InGaZnO4 (amorphous, quench rate = 270 K/ps), Ga atom (neighbours O at 1.85, 1.85, 1.90 and 1.90 Å; nearest metal Zn at 2.87 Å; 2.46 Å from the defect) at interstitial H (charge +1; as a hydroxyl; nearest metals Zn at 2.3 Å, Zn at 2.4 Å, Ga at 2.5 Å, Ga at 2.8 Å and In at 3.2 Å) by DFT-r2SCAN (remark: such values missed their lab check; a learned potential made the glass; the sign means little, as η is near 1) => quadrupole coupling C_Q of ⁷¹Ga -6.8 MHz, field-gradient asymmetry η 0.97
amorphous In-Zn-O with In:Zn = 1:5, O atom (bonded to 1 In and 3 Zn at 1.91 to 2.25 Å), no defects, quench #1 by r2SCAN with semicore states (remark: such values missed their lab check; a learned potential made the glass) => quadrupole coupling C_Q of ¹⁷O 2.60 MHz
gas-phase reaction SiCl(CH3)3 + SiH3NHSiH3 → Si(CH3)3(N(SiH3)2) + HCl, second reactant: a molecular model of an imide bridge; surface modeled: silicon nitride by r2SCAN-D4//ωB97X-D3(BJ) (remark: not checked against measurements) => activation enthalpy at 298 K (from separated reactants, singlet path) 119.9 kJ/mol
O-deficient site (V_O) with added H close to the a-Al2O3/a-InGaZnO4 interface, depth in a-InGaZnO4 = 0.7 Å, relative to interface 2 by HISS (remark: one site in one model; not checked against measurements) => binding energy (positive if bound) relative to a free H atom (charge +1 before and after) 4.31 eV
diamond cubic Si, Vac_{Si}-Li_{i} complex, charge +1, spin 1, about Cs symmetry, nucleus: Si with 3 Si at 2.35 to 2.36 Å, 3.97 Å from the atom with the most spin by r2SCAN on HSE06 geometries => net spin on the atom (in its Voronoi cell) -0.090 electrons
bare, unpassivated (110) NiAl, N atom (bonded to 2 C and Ti, and to Al of the surface; one of 2 alike) of intact adsorbed Ti(NMe2)4, adsorbate coverage of 1.08 per nm² by PBEsol ΔSCF on r2SCAN+rVV10 geometries (remark: not checked against measurements) => core-level N 1s binding-energy shift (relative to N bonded to 2 C and Ti in gaseous Ti(NMe2)4, after adding the adsorbate-free surface's work function) 0.22 eV
Ta(CO)* dissociation to Ta* + CO* over Si-terminated TaSi2(10-12) by harmonic transition-state theory on RPBE//rev-vdW-DF2 => log10 of the backward rate constant in s⁻¹ (300 °C, per site at unit coverages) 9.4
glassy Ga2O3, O atom (neighbours Ga at 1.81 Å (which has 5 O), Ga at 1.90 Å (6 O), Ga at 2.23 Å (5 O)), quenched structure 3, no defects, broadening of 1 eV, energy axis shifted so the ZnO peak matches experiment by LAK with a full core hole on r2SCAN geometries (remark: such values missed their lab check; a learned potential made the glass) => onset of the O K-edge absorption (where the cross-section reaches 0.25 Mb) 532.23 eV, centroid of the O K-edge absorption (over 528 to 548 eV) 538.85 eV, peak energy of the O K-edge absorption (1st of 3 peaks) 533.9 eV, peak energy of the O K-edge absorption (2nd of 3 peaks) 537.3 eV, peak energy of the O K-edge absorption (3rd of 3 peaks) 539.8 eV
SiMe4 adsorbed on hydroxylated α-Al2O3(0001), with 15.3 bridging OH per nm², molecular adsorbate, areal density 0.73 nm⁻² by HSE06-D3//r2SCAN+rVV10 (remark: not checked against measurements) => adsorption energy (negative if bound) -0.55 eV
gas-phase ion-pair formation e⁻ + GeH2(vinyl) → GeH(vinyl)⁺ (rearranged) + H⁻ + e⁻ by B2GP-PLYP-D3(BJ)//ωB97X-D3(BJ) (remark: not checked against measurements) => thermochemical threshold energy at 0 K 9.04 eV
indium at the Σ5 (001) twist grain boundary in face-centered cubic copper, one impurity atom per 0.64 nm² by DFT-PBEsol (remark: the same calculation in r2SCAN missed its lab check) => segregation energy from a substitutional site in bulk Cu (negative if bound) (most stable site) -0.72 eV
clean W(110), HfCl4 adsorbed on a full inhibitor layer of hexafluoroacetylacetone (enol) (bound by Hhfac → C5HO2F6* + ½ H2; 2.0 per nm²), at a gas pressure of 10 Pa, in a 1.48 nm² simulation cell by transition-state theory on optB88-vdW//r2SCAN+rVV10 (remark: not checked against measurements; with estimated vibrations) => log10 of the equilibrium fractional coverage by the intact molecule, ignoring reactions (250 °C) -7.9
initially clean Ag(111) after adsorption of 1.2 Cl atoms per nm², reaction Cl(g) → Cl(surface), 0.86 nm² supercell by RPBE//r2SCAN+rVV10 (remark: r2SCAN+rVV10 missed its lab check) => mean reaction energy (from zero up to this coverage) -2.48 eV
Br atom elimination from NbO2Br upon gas-phase electron capture to leave the NbO2⁻ anion by r2SCAN-D4//ωB97X-D3(BJ) (remark: not checked against measurements) => thermochemical threshold energy at 0 K 2.45 eV
bare TiO2 anatase (001) surface by r2SCAN ΔSCF on r2SCAN+rVV10 geometries (remark: the real surface's full reconstruction is left out) => core-level O 1s binding energy (interior line, about 4 Å deep, from the vacuum level, calibrated to one measured line) 535.11 eV
amorphous In-Ga-Zn oxide (In:Ga:Zn = 1:3:2), In atom (neighbours O at 2.10, 2.12, 2.14, 2.16, 2.20 and 2.48 Å; nearest metal Ga at 2.93 Å; 4.51 Å from the defect) at an O vacancy (charge +1; the missing O was bonded to 1 Ga and 3 Zn; nearest metals Zn at 1.4 Å, Ga at 1.6 Å, Ga at 3.2 Å, Zn at 3.2 Å and Ga at 3.6 Å) by LAK on r2SCAN geometries (remark: a learned potential made the glass; this form is never the stable one in HSE06) => net s spin on the atom (in its PAW sphere) 0.001 electrons, net p spin on the atom (in its PAW sphere) 0.000 electrons, net d spin on the atom (in its PAW sphere) 0.000 electrons
otherwise H-terminated Si(001)-(2×1), reaction BH3(g) → BH2* + H* (dissociative adsorption) at the two atoms of one dimer (bare Ge and bare Ge), 2.36 nm² supercell by r2SCAN+rVV10 => length of the new B-Ge bond in the product 1.98 Å, length of the new H-Ge bond in the product 1.54 Å
the reaction SiH2SiH2* → 2 SiH2* on Ru/Si-terminated CsCl-type RuSi(110) by RPBE//rev-vdW-DF2 (remark: a bond is so stretched that an adsorbate may be little more than its pieces) => activation barrier from the adsorbed reactant 0.88 eV
amorphous Si3N4 surface with 4.3 NH2 nm⁻² and 4.3 NH nm⁻², reaction Mo(C6H6)2 → Mo(C6H6)* + C6H6 at a full inhibitor layer of acetic acid (bound by AcOH + NH2* → C2H3O2* + NH3; 4.3 per nm²), less one molecule per cell,, surface cell area 1.16 nm² by rev-vdW-DF2//r2SCAN+rVV10 (remark: not checked against measurements; a structure isn't fully relaxed; its edge-sharing tetrahedra may be unusually reactive; one patch of a glass that a learned potential made; the slab has a lower form) => reaction energy (from the separated reactants to the adsorbed products) 0.74 eV, reaction energy (from the separated reactants to the separated products) 1.14 eV
H_i close to the Si(110)–SiO2 boundary, bonded to 2 Si (charge +1) or 1 Si (charge -1), 1.5 Å into Si from interface 1 by TASK (remark: one site in one model; one charge is only metastable; the same calculation in HSE06 missed its lab check) => transition level above valence band of Si (+1/0) 1.16 eV
gas-phase reaction PMe2(SiH3) → PMe2 + SiH3 by a collision-limit estimate on ωB97M(2)//PBE0-D3(BJ) (remark: not checked against measurements) => log10 of an upper bound on the high-pressure rate constant in s⁻¹ (200 °C) -13.6, log10 of an upper bound on the high-pressure rate constant in s⁻¹ (300 °C) -8.1, log10 of an upper bound on the high-pressure rate constant in s⁻¹ (400 °C) -4.2
gaseous GaF3(CO) by PBE0-D3(BJ) => dipole moment 3.34 D, HOMO energy -11.19 eV, calculated HOMO-LUMO gap 8.38 eV, zero-point energy 35.2 kJ/mol, standard entropy at 298 K 363 J/(mol K), harmonic wavenumber of the strongest infrared band 726 cm-1
elementary step CH2CCHC* → CH2CCC* + H* at the Co/Si-terminated (100) surface of CoSi by harmonic transition-state theory on RPBE//rev-vdW-DF2 => log10 of the forward rate constant in s⁻¹ (200 °C) 0.0, log10 of the forward rate constant in s⁻¹ (300 °C) 2.3, log10 of the forward rate constant in s⁻¹ (400 °C) 3.9, log10 of the backward rate constant in s⁻¹ (300 °C, per site at unit coverages) 8.1
Hf0.5Zr0.5O2, tetragonal, S.G. P42/nmc, 6.25% of cation sites occupied by Si, epitaxially strained to the (111) plane of the polar phase at -3% biaxial strain, in its own lowest-energy orientation, single Hf15Zr15Si2O64 SQS by DFT-r2SCAN (remark: the same calculation in r2SCAN+rVV10 missed its lab check; the monoclinic phase is strongly distorted; the tetragonal cell is distorted, and is tetragonal only on average) => energy relative to the monoclinic film -32.1 meV per formula unit
clean Rh(111), surface Rh atom (bonded to 9 Rh, and to Si of the adsorbate; level with the adsorbate-free surface's top heavy atom; one of 2 alike) beside reacted SiBr4 (split into BrSi (on Rh) and 3 × Br (on Rh)), adsorbate coverage of 1.01 per nm² by r2SCAN+rVV10 (remark: other products may be lower) => shortest bond length Rh-Rh 2.62 Å, longest bond length Rh-Rh 2.82 Å, bond length Rh-Si (to the adsorbate) 2.24 Å
elementary step AlCl2* → AlCl* + Cl* at the Al/Sc-terminated (111) surface of Al3Sc by harmonic transition-state theory on optB88-vdW//rev-vdW-DF2 (remark: the same calculation in rev-vdW-DF2 missed its lab check on barriers) => log10 of the forward rate constant in s⁻¹ (200 °C) 10.6, log10 of the forward rate constant in s⁻¹ (300 °C) 11.0, log10 of the forward rate constant in s⁻¹ (400 °C) 11.3, log10 of the backward rate constant in s⁻¹ (300 °C, per site at unit coverages) 10.5
additional H atom in a-Ti42Si8N50, in one cell, at the highest saddle of the easiest endless path, with nearby atoms N 1.51, Ti 1.88, Si 1.94 Å away, without zero-point energy by PBEsol on rescaled r2SCAN geometries (remark: not checked against measurements; the glass itself settled at a site, which makes this unsure; for H in metallic glasses such barriers are mostly above the measured ones; a learned potential made the glass) => activation energy of diffusion 1.40 eV
vacuum-separated ZrO2 (111) slab containing 5 cation planes and constructed from the non-centrosymmetric orthorhombic structure (space group Pca2_1), polarization along c, H2O adsorbed on both sides, 1 per side per 46 Å² surface cell by LDA on r2SCAN+rVV10 geometries (remark: not checked against measurements; includes the effect of the field from its faces' net charge; it may have no barrier to the lower form; only metastable) => excess energy per surface area (mean of both faces, relative to the crystal and free H2O at 0 K) 0.848 J/m², energy relative to the bulk monoclinic (P21/c) phase and free H2O at 0 K 282.2 meV per cation
P42/nmc tetragonal HfO2, La on 12.5% of cation sites, compensating O vacancies on 3.12% of O sites, fully relaxed, single Hf28La4O62 SQS by DFT-PBEsol (remark: not checked against measurements; the tetragonal cell is distorted, and is tetragonal only on average; nearer to cubic than to tetragonal) => mean optical permittivity 5.09
copper cluster (n = 4) on a monolayer MoSe2 support, most stable horizontal arrangement by r2SCAN+rVV10 => shortest Cu-Cu distance within the cluster 2.27 Å, shortest distance to a surface Se atom 2.34 Å, net Bader charge on the cluster 0.39 e, net Hirshfeld spin moment on the cluster 0.0 μB, adhesion energy against the free cluster frozen in this shape (positive if bound) 2.52 eV
an isolated pair of neutral Se and Pb atoms, lowest electronic state found, relative to the separate atoms by scalar-relativistic PBE0 (remark: not checked against measurements) => interaction energy (0.8 Å apart) 628.2 eV, interaction energy (0.9 Å apart) 386.0 eV, interaction energy (1 Å apart) 240.0 eV
bare, unpassivated (10-10) AlN, surface Al atom (bonded to 3 N, and to Cl of the adsorbate; level with the adsorbate-free surface's top heavy atom; Al-N 1.85 to 1.91 Å, Al-adsorbate Cl 2.34 Å; one of 2 alike) beside reacted AlCl3 (split into AlCl2 (on Al and N) and Cl (on Al)), adsorbate coverage of 1.08 per nm² by r2SCAN ΔSCF on r2SCAN+rVV10 geometries (remark: its lab check passed, but had no case like this; other products may be lower) => core-level Al 2p3/2 binding-energy shift (relative to the substrate's own line) 1.25 eV, initial-state part of the Al 2p3/2 shift (relative to the substrate's own line) 1.14 eV, final-state (screening) part of the Al 2p3/2 shift (relative to the substrate's own line) 0.11 eV